[r2SCAN] hexagonal YCo3Ni2 (11-20) surface (P6/mmm): E_surf = 2.0 J m⁻²
[r2SCAN] tetragonal PmIr2P2 (P4/nmm): V/N = 16 Å3/atom